DFT results

According to r2SCAN meta-GGA, Al2 Ga2 Hg1 Sb4 Te1 [No. 6] has a hole mass (harmonic mean over directions) of 0.123 m_e and an energy of mixing from HgGa4Sb4Te and HgAl4Sb4Te in the R3m structure of 2.539 meV/atom.

At the DFT (PBEsol) level, In4 N5 Sc1 [No. 87] shows a hole mass (harmonic mean over directions) of 0.536 m_e, a shear modulus (Hill average) of 103.8 GPa, a Young's modulus (Hill average) of 262.1 GPa, an elastic constant C11 of 310.1 GPa and an elastic constant C12 of 120.5 GPa.

At the r2SCAN meta-GGA level, Hf3 La4 O12 [No. 148] (remark: doubtful) shows a hole mass (harmonic mean over directions) of 1.222 m_e.

At the N12 level, Cu2 S4 Si1 Sr1 [No. 121] shows a hole mass (harmonic mean over directions) of 0.793 m_e.

According to DFT (PBEsol), Li3 N12 Na1 [No. 12] (remark: doubtful: the cell isn't fully relaxed) has a hole mass (harmonic mean over directions) of 2.025 m_e and an energy of mixing from LiN3 and NaN3 in the C2/m structure of 11.97 meV/atom.

At the DFT (PBEsol) level, C3 N4 Si1 [No. 6] shows a hole mass (harmonic mean over directions) of 0.694 m_e and an energy of mixing from CN and SiN in the Pnnm structure of 226.1 meV/atom.

At the HISS level, Cs3 Gd4 Rb1 Se8 [No. 166] shows a hole mass (harmonic mean over directions) of 0.437 m_e, a highest zone-centre vibration of the computed cell of 173.9 cm⁻¹, a largest spin moment on one atom of 7.037 μB and an energy of mixing from RbGdSe2 and CsGdSe2 in the R-3m structure of 3.614 meV/atom.

According to DFT (PBEsol), Cs2InCrI3Cl3 [Fmm2] has a hole mass (harmonic mean over directions) of 0.260 m_e, a highest zone-centre vibration of the computed cell of 293.8 cm⁻¹ and a largest spin moment on one atom of 2.837 μB.

At the r2SCAN meta-GGA level, Cs3KAu4 [Im-3m] shows a hole mass (harmonic mean over directions) of 0.196 m_e and an energy of mixing from CsAu and KAu in the Pm-3m structure of 19.85 meV/atom.

At the r2SCAN meta-GGA level, Ge3 Ni1 Pt2 Zr3 [No. 44] shows a hole mass (harmonic mean over directions) of 0.452 m_e.

According to DFT-LDA, Br1 Cl1 P2 Sr4 [No. 10] has a hole mass (harmonic mean over directions) of 0.660 m_e, a shear modulus (Hill average) of 23.73 GPa, a Young's modulus (Hill average) of 59.21 GPa, a Poisson's ratio (Hill average) of 0.247, a longitudinal speed of sound in a polycrystal of 4.306 km/s and a transverse speed of sound in a polycrystal of 2.494 km/s.

According to r2SCAN meta-GGA, Al4 In1 P3 Sb2 [No. 160] has a hole mass (harmonic mean over directions) of 0.257 m_e.

At the PBEsol+D3(BJ) level, Cs2AgCl7 [I4/mmm] (remark: doubtful) shows a hole mass (harmonic mean over directions) of 1.640 m_e.

At the r2SCAN+SOC level, Hf3 S8 Ti1 [No. 166] shows a hole mass (harmonic mean over directions) of 0.336 m_e.

At the DFT (PBEsol) level, Al4 In1 N5 [No. 82] (remark: doubtful) shows a hole mass (harmonic mean over directions) of 0.606 m_e.

At the r2SCAN+D3(BJ) level, a 2D sheet of Ca1 Mg1 P2 Se6 [No. 146] (2-layer slab) shows a hole mass (harmonic mean over directions) of 0.820 m_e.

At the PBEsol+D3(BJ) level, Ca4 Ge1 O8 Pb1 [No. 65] (remark: doubtful) shows a hole mass (harmonic mean over directions) of 1.411 m_e.

According to MS2, Sc2AlN3 [I4/mmm] has a hole mass (harmonic mean over directions) of 0.356 m_e.

According to N12, Ga1 I5 Na4 [No. 12] has a hole mass (harmonic mean over directions) of 1.131 m_e.

At the r2SCAN+D3(BJ) level, Sn3SSe5 [P31m] shows a hole mass (harmonic mean over directions) of 1.078 m_e, a shear modulus (Hill average) of 20.18 GPa, a Young's modulus (Hill average) of 50.24 GPa, an elastic constant C11 of 114.6 GPa, an elastic constant C12 of 30.60 GPa and an elastic constant C13 of 12.23 GPa.

According to DFT (PBEsol), Cs3K2AuAs2 [R-3m] (remark: doubtful) has a hole mass (harmonic mean over directions) of 1.006 m_e.

According to rMS-RPBEl, Rb2SrSn2Se4 [C2/m] (remark: doubtful) has a hole mass (harmonic mean over directions) of 0.613 m_e.

At the HISS+SOC level, Pb4 S5 Sn1 [No. 12] (remark: doubtful) shows a hole mass (harmonic mean over directions) of 0.076 m_e.

At the rVV10 level, a 2D sheet of In1 S3 Sc1 [No. 36] (number of layers: 1) shows a hole mass (harmonic mean over directions) of 0.414 m_e.

According to r2SCAN meta-GGA, Ca1 O6 Ra1 Sb1 Sc1 [No. 216] (remark: doubtful) has a hole mass (harmonic mean over directions) of 1.269 m_e.

At the r2SCAN meta-GGA level, Ga2Al2PSb3 [Pmm2] shows a hole mass (harmonic mean over directions) of 0.284 m_e, a shear modulus (Hill average) of 37.20 GPa, a Young's modulus (Hill average) of 92.71 GPa, a Poisson's ratio (Hill average) of 0.246, a Vickers hardness (empirical estimate) of 5.618 GPa and a longitudinal speed of sound in a polycrystal of 4.914 km/s.

According to rev-vdW-DF2, a 2D sheet of In2 Se1 Te1 [No. 186] (number of layers: 1) has a hole mass (harmonic mean over directions) of 0.223 m_e.

According to r2SCAN meta-GGA, Cd1 I4 Mg1 [No. 10] has a hole mass (harmonic mean over directions) of 1.031 m_e.

According to DFT (PBEsol), Al4 As1 Ga1 P4 [No. 44] has a hole mass (harmonic mean over directions) of 0.376 m_e, a shear modulus (Hill average) of 45.53 GPa, a Young's modulus (Hill average) of 115.6 GPa, a Poisson's ratio (Hill average) of 0.269 and a Vickers hardness (empirical estimate) of 6.876 GPa.

At the DFT-LDA level, a sheet of WMo4S4Se6 [Cm] (2 layers) shows a hole mass (harmonic mean over directions) of 1.165 m_e.

At the r2SCAN meta-GGA level, Li4 N2 Zn1 [No. 166] shows a hole mass (harmonic mean over directions) of 1.218 m_e.

According to HSE06 hybrid DFT, Ge3 N8 Si3 [No. 9] (remark: doubtful) has a hole mass (harmonic mean over directions) of 1.230 m_e.